W2MoSi6 (space group I4/mmm), (110) surface, 9.1 Å film by PBEsol -> work function 4.4 eV
MoSnSi (space group P3₂12), (0001) facet, 11.7 Å film by LDA -> work function 4.5 eV